Computed values

Calculations on HfIrNi₂Ge₂ [P4mm] with r²SCAN+rVV10 yield a density of states within about 0.4 eV of the Fermi level of 0.699 states/eV per atom.

Calculations on a neutral bismuth-site vacancy in Ba₅Sn₂Bi [I4/mcm] (supercell size: 32 atoms) with optPBE-vdW yield a density of states within about 0.4 eV of the Fermi level of 0.656 states/eV per atom.